Computed values

DD-PBE0 on HSE06 geometries gives F incorporated on the O sublattice next to Zn incorporated on the Al sublattice (F(O)–Zn(Al)) in corundum (aluminum(III) oxide) (charge +1, spin 1/2, about C1 symmetry, nucleus: Zn with 4 O at 1.88 to 2.17 Å, part of the defect, 2.4 Å from the atom with the most spin) (remark: the isotropic part lacks core polarization) an isotropic ⁶⁷Zn hyperfine coupling a of -19.8 MHz and an axial ⁶⁷Zn hyperfine coupling b (A∥ = a + 2b) of -2.44 MHz.
rev-vdW-DF2 predicts that the reaction Hf(N(CH3)2)2CpN* → Hf(N(CH3)2)2(Cp)* + N* on Hf/N-terminated HfN(100) (remark: this method missed its lab check; only an estimate, as no saddle converged) has an activation barrier from the adsorbed reactant of 2.26 eV.
PBE0-D3(BJ)/SMD//B3LYP-D4 gives the aqueous cleavage of the Hf-O bond of Hf(OH)₃-OTi(OH)₃ (a cluster model of doped or mixed HfO₂) by H₃PO₄ (3 additional explicit H₂O, etchant at 1 mol L⁻¹, path starting with binding of the new group at the metal center) (remark: this method missed its lab check; the change with temperature is unreliable; the metal has fewer neighbors than in many solids, so may react far more easily than its film; the metal may hold too few waters; ωB97M-V's barriers on metals are below measured ones; forms with a further bridge, which can be much lower, were left out) a log10 of the Eyring rate per bond in s⁻¹ (80 °C, 1 mol/L of etchant) of 1.4 and a log10 of the Eyring rate per bond in s⁻¹ (160 °C, 1 mol/L of etchant) of 3.2.
RPBE//r²SCAN+rVV10 predicts that the reaction 1/2 Br2(g) → Br(surface) on Br-adsorbed Rh(100) (θ = 10.5 Br/nm², initially adsorbate-free surface) (simulation cell with a 1.15 nm² cross-section parallel to the surface) (remark: r2SCAN+rVV10 missed its lab check; a rebuilt layer, which a real surface needn't reach; r2SCAN+rVV10's magnetism here may be an artefact) has a mean reaction energy (from zero up to this coverage) of -1.02 eV and a mean reaction energy (from 7.0 per nm² up to this coverage) of -0.17 eV.
HSE06 on r²SCAN geometries predicts that an O atom (bonded to 1 In and 3 Zn; 3.69 Å from the defect) at interstitial H (charge -1; as a hydroxyl; nearest metals Zn at 2.3 Å, Zn at 2.7 Å, Zn at 2.7 Å, Ga at 2.8 Å and In at 2.8 Å) in a-In–Ga–Zn–O with cation ratio In:Ga:Zn = 1:1:4 (remark: such values missed their lab check; a learned potential made the glass; metals trap two of the electrons, and in HSE06 such forms are almost never as stable as charge +1; includes a lasting rearrangement of the glass) has a quadrupole coupling C_Q of ¹⁷O of -2.27 MHz.
RPBE + defect scattering theory predicts that C at a vacancy of Au near Au on Al's site in cubic AuAl₂ (gold dialuminide) [Fm3̄m] (remark: not checked against measurements; less reliable, as a host atom has left its site; spin-orbit coupling would change it) has a residual resistivity in the dilute limit of 15.6 μΩ cm per at.%.
r²SCAN on r²SCAN+rVV10 geometries predicts that a surface Si atom (bonded to 3 Si, and to C of the adsorbate; 1.1 Å below the adsorbate-free surface's top heavy atom) beside reacted AlMe3 (split into C2H6Al (on Si) and CH3 (on Si)) on bare Si(111), with adatoms and rest atoms (2×2) (adsorbate coverage of 0.65 per nm²) (remark: the real surface's full reconstruction is left out; other products may be lower) has a Bader charge of Si (ground state) of 0.84 e and a Bader charge of Si (with the core hole, counting its charge) of -0.67 e.
DD-PBE0 on HSE06 geometries gives Sr incorporated on the La sublattice next to Y incorporated on the La sublattice (Sr(La)–Y(La)) in hexagonal lanthanum sesquioxide [P3̄m1] (charge 0, spin 1/2, about C1 symmetry, nucleus: La with 7 O at 2.36 to 2.73 Å, 2.66 Å from the atom with the most spin) (remark: a lower, rearranged state exists; the isotropic part lacks core polarization) an isotropic ¹³⁹La hyperfine coupling a of -14.6 MHz and an axial ¹³⁹La hyperfine coupling b (A∥ = a + 2b) of -1.02 MHz.
r²SCAN predicts that a Zn atom (bonded to 4 O at 1.92 to 2.04 Å) in amorphous In-Zn-O with In:Zn = 1:5 (defect-free quenched configuration #4) (remark: such values missed their lab check; a learned potential made the glass) has a quadrupole coupling C_Q of ⁶⁷Zn of 23.0 MHz and a field-gradient asymmetry η of 0.35.
HSE06 on r²SCAN geometries gives an O atom (bonded to 2 Ga and 1 Zn at 1.82 to 1.98 Å) (the lower in coupling of 2 such) in a-In–Ga–Zn–O with cation ratio In:Ga:Zn = 1:4:1 (defect-free quenched configuration #3) (remark: such values missed their lab check; a learned potential made the glass) a quadrupole coupling C_Q of ¹⁷O of 5.55 MHz.
r²SCAN ΔSCF predicts that an O atom (neighbours In at 2.12 Å (which has 5 O), In at 2.13 Å (6 O), In at 2.22 Å (4 O), In at 2.52 Å (6 O); 3.56 Å from the defect) at an O vacancy holding one H (charge -1; as H on metal; the missing O was bonded to 3 In; nearest metals In at 1.8 Å, In at 2.2 Å, In at 2.2 Å, In at 2.9 Å and In at 3.6 Å) in a-In–Ga–Zn–O with cation ratio In:Ga:Zn = 10:1:1 (remark: not checked against measurements; a learned potential made the glass; it may ionize in a larger cell; metals trap two of the electrons, and in HSE06 such forms are almost never as stable as charge +1; without the cell's charged background, about 0.2 eV higher per unit of positive charge) has a core-level O 1s binding-energy shift (relative to its element's mean in the defect-free film) of -0.63 eV.
r²SCAN predicts that a Si dangling bond (backed by three N) near the interface of Si3N4 on GaN(1-100) (4.5 Å into the amorphous Si3N4 from interface 1) (remark: one site in one model; the same calculation in HSE06 missed its lab check) has an effective correlation energy U (charge 0) of 0.23 eV.
r²SCAN+rVV10 predicts that the etch step (*N)2(*NH)SiF + COF2(g) → (*N)2SiF2 + *NH(COF) (COF2 breaking the Si-N back bond (to *NH)) on non-crystalline Si₃N₄ with areal densities of 4.3 fluorine atoms/nm² and 4.3 NH groups/nm² (at the Si atom initially bonded to one F (1.59 Å) and three N (1.69, 1.80, 1.84 Å), 1.69 Å bond cleaved, 1.16 nm² surface cell) (remark: its edge-sharing tetrahedra may be unusually reactive; one patch of a glass that a learned potential made; one site of one small amorphous model; other bonds change too; the path runs on past a lower adduct; the surface is metastable, as it has a lower form) has a zero-point correction to the reaction energy (from the separated reactants to the product) of 0.08 eV.
HSE06 on r²SCAN geometries gives an O atom (bonded to 2 Ga and 1 Zn at 1.83 to 2.04 Å) in amorphous Ga-Zn-O with Ga:Zn = 1:2 (defect-free quenched configuration #4) (remark: such values missed their lab check; a learned potential made the glass; the sign means little, as η is near 1) a quadrupole coupling C_Q of ¹⁷O of -4.67 MHz.
RPBE on r²SCAN geometries predicts that the recoil ejection of F from the surface of initially adsorbate-free W(110) slab with F added at an areal density of 14.2 nm⁻² (outermost F atom with 2 F-W bonds to the surface, recoil along the outward surface normal, 0.85 nm² cell, 0 K) (remark: the same calculation in r2SCAN missed its lab check on differences between elements' cohesive energies) has a frozen-atom removal energy (to take neutral F far away with every atom frozen) of 4.79 eV.
LAK on r²SCAN geometries gives an In atom (bonded to 5 O; to 6 O without the defect; 3.68 Å from the defect) at an O vacancy with one H 3.7 Å away (charge -1; as H on metal; the missing O was bonded to 1 In and 2 Ga; the metals nearest to the vacant site are In at 1.5 Å, In at 2.0 Å, In at 2.4 Å, In at 3.3 Å and Ga at 3.3 Å) in amorphous In-Ga-O with In:Ga = 1:1 (remark: such values missed their lab check, which had only other elements; a learned potential made the glass; it may ionize in a larger cell; metals trap two of the electrons, and in HSE06 such forms are almost never as stable as charge +1) a quadrupole coupling C_Q of ¹¹⁵In of 273 MHz.
PBEsol ΔSCF on r²SCAN geometries predicts that an O atom (bonded to 3 Hf at 2.07 to 2.45 Å and 1 Ti at 2.10 Å; 3.3 Å from the defect's centre; 2.0 Å into the amorphous HfO2 from the electrode's outer plane) at interstitial H (4.0 Å into the amorphous HfO2 from the electrode's outer plane) in a stack of TiN(001)/a-HfO₂/a-SiO₂/TiN(001) with 1.7 nm⁻² of excess O (remark: atoms' shifts narrowly missed their lab check; one small model of the interface; the stack has a lower, rebuilt form; includes a wider rearrangement of the stack; the shift's zero is unsure by a few tenths of an eV) has a core-level O 1s binding-energy shift (relative to the mean line 3 to 5.5 Å from the metal in the amorphous HfO2 without the defect) of -0.27 eV, an initial-state part of the O 1s shift (relative to the mean line 3 to 5.5 Å from the metal in the amorphous HfO2 without the defect) of 0.01 eV and a final-state (screening) part of the O 1s shift (relative to the mean line 3 to 5.5 Å from the metal in the amorphous HfO2 without the defect) of -0.28 eV.
ωB97M-V/SMD//B3LYP-D4 gives H₃O⁺-assisted cleavage of the Si–O bond by HF in water for the SiH(GeH₃)₂-OH cluster model of SiGe (associative mechanism, 3 additional explicit waters, preformed etchant complex at 1 mol/L) (remark: this method missed its lab check) an electronic energy of the reactant complex relative to the separated reactants of -40.9 kJ/mol, an electronic energy of the first transition state relative to the separated reactants (Si-F forms and 3 H transfers) of -10.6 kJ/mol, an electronic energy of the intermediate relative to the separated reactants (adduct) of -54.7 kJ/mol and an electronic energy of the product complex relative to the separated reactants of -64.8 kJ/mol.
LAK ΔSCF on r²SCAN geometries predicts that an In atom (with a share of the trapped electrons; neighbours O at 2.09, 2.14 and 2.15 Å; nearest metal In at 2.89 Å; 2.1 Å from the defect) at an O vacancy holding one H (charge -1; as H on metal; the missing O was bonded to 4 In; nearest metals In at 2.1 Å, In at 2.1 Å, In at 2.5 Å, In at 2.6 Å and In at 2.8 Å) in amorphous In-Ga-Zn oxide (In:Ga:Zn = 3:1:1) (remark: not checked against measurements; a learned potential made the glass; it may ionize in a larger cell; metals trap two of the electrons, and in HSE06 such forms are almost never as stable as charge +1; without the cell's charged background, about 0.2 eV higher per unit of positive charge) has a core-level In 3d binding-energy shift (relative to its element's mean in the defect-free film) of -0.93 eV.
r²SCAN predicts that an In atom (bonded to 5 O at 2.03 to 2.48 Å) in a-In–Ga–Zn–O with cation ratio In:Ga:Zn = 5:1:6 (defect-free quenched configuration #7) (remark: such values missed their lab check, which had only other elements; a learned potential made the glass) has a quadrupole coupling C_Q of ¹¹⁵In of 303 MHz and a field-gradient asymmetry η of 0.53.
optB86b-vdW on r²SCAN geometries predicts that Cd impurity in hexagonal NbN (niobium(III) nitride) [P6̄m2] (chemical-potential range limited by precipitation of the pure elements or by vacancies forming spontaneously, without other compounds as competing phases) (remark: the same calculation in r2SCAN missed its lab check; a structure wasn't relaxed in its final electronic state) has an equilibrium activation energy of diffusion by Nb vacancies, from its most stable site (Nb-rich) of 6.18 eV and an equilibrium activation energy of diffusion by Nb vacancies, from its most stable site (N-rich) of 3.51 eV.
HSE06 on r²SCAN geometries gives InAlP₂ (P-4m2) doped with tin to 6.8×10²⁰ cm⁻³ (6.25% of the indium sites) (non-SOC calculation, ordered alloy host at its undoped r2SCAN lattice constants, periodic neutral impurity array) (remark: not checked against measurements; its carriers are neither clearly free nor bound) a calculated mean energy of the majority-spin impurity band in the gap (above the valence band edge) of 2.15 eV, a calculated bottom of the majority-spin impurity band in the gap (above the valence band edge) of 1.93 eV, a calculated top of the majority-spin impurity band in the gap (above the valence band edge) of 2.23 eV, a filling of the majority-spin impurity band in the gap of 100 %, a share on Sn of the majority-spin impurity band in the gap of 30 % and a share on Sn's neighbors of the majority-spin impurity band in the gap of 40 %.
LAK on r²SCAN geometries gives substitutionally I-doped w-CdSe (P6_3mc), I on 6.25% of the Se sites, 1.1×10²¹ cm⁻³ (ordered neutral dopants, r2SCAN+rVV10 lattice parameters of the pristine host, spin-orbit coupling neglected) (remark: the same calculation in HSE06 missed its lab check) an optical effective mass along c (undoped host with as many electrons in rigid bands) of 0.451 m_e and an optical effective mass perpendicular to c (undoped host with as many electrons in rigid bands) of 0.482 m_e.
B3LYP-D4/C-PCM predicts that the first transition state in the aqueous cleavage of the Si-O bond of Si(OSiH3)2(O⁻)-OSiH3 (a cluster model of SiO2 in an alkali) by acid hydrolysis with H3O⁺ (3 further explicit waters, etchant at 1 mol/L, associative path; at this point: Si-O forms) has a Si-O distance (bond to the leaving group) of 1.647 Å, a magnitude of the imaginary frequency of 84 cm-1, a Si-O distance (forming bond) of 2.236 Å and an angle between the forming bond and the bond to the leaving group of 80 degrees.